{"compound": "cubic Y2O3", "space_group": "Ia-3, no. 206", "system": "Cu(Y) center, charge -1, spin 1/2, on the Y site with 6 O at a mean 2.28 Å, about C1 symmetry", "method": "PBEsol on HSE06 geometries", "integrated spin density summed over all Cu sites [electrons]": 0.57, "integrated spin density summed over all O sites [electrons]": 0.41, "integrated spin density summed over all Y sites [electrons]": 0.02}